Computed values

Compound, Symmetry, Method, Calculated band gap [eV]
Mn2BO4, Pnma, r2SCANh, 2.00